Simulation summary

Y3Co2Pt in P4/mmm was studied in r2SCAN meta-GGA, where its volume equals 20.1 Å³ per atom. YSc2Fe in P21/m, no. 11 was studied in r2SCAN meta-GGA, where its largest spin moment within a sphere equals 2.47 μB and its best other order less best altermagnet equals -82 meV per magnetic atom. Within r2SCAN meta-GGA, La2MgRuC in P4/mmm, no. 123 is found to have a formation energy of -0.23 eV per atom. Within r2SCAN meta-GGA, K3CmSb2O6 in P-3m1, no. 164 is found to have a calculated least direct gap of 2.82 eV. Y2MnAlC in P4/mmm, no. 123 was studied in r2SCAN meta-GGA, where its colour CIELAB (L*) equals 76, its colour CIELAB (a*) equals -1, its colour CIELAB (b*) equals -1 and its colour CIELAB (C*) equals 1. MnPd2Zn in Pmmm, no. 47 was studied in r2SCAN meta-GGA, where its nearest neighbours (Pd–Zn) equals 2.66 Å and its nearest neighbours (Mn–Pd) equals 2.68 Å. Within r2SCAN meta-GGA, Y3Pd2Al9 in Immm, no. 71 is found to have a resistivity times mean free path along worst axis of 43.6 ×10⁻¹⁶ Ω m². Within r2SCAN shifted to the HSE06 gap, K3Y(PO4)2 in P-3m1 is found to have a refractive index at long wavelengths of 1.61, an electronic permittivity of 2.58, a refractive index at 589 nm of 1.62, a birefringence at long wavelengths of 0.004, a birefringence at 589 nm of 0.004 and a Abbe number of 66. laurite (RuS2) was studied in r2SCAN meta-GGA, where its bulk modulus equals 183 GPa. Ag2Pb2US6 in C2/m, no. 12 was studied in r2SCAN+SOC, where its valence spin splitting equals 0.00 meV, its valence spin splitting coefficient α equals 0.00 eV Å, its conduction spin splitting equals 0.00 meV and its conduction spin splitting coefficient α equals 0.00 eV Å. Within r2SCAN meta-GGA, BaBi2O5 in Cmcm is found to have a mean Bader charge (Ba) of 1.63 e, a mean Bader charge (Bi) of 2.18 e and a mean Bader charge (O) of -1.20 e. Within r2SCAN+rVV10, Nb3SI3Br3Cl in P3m1 is found to have a distance to the next valence band of 0.00 eV.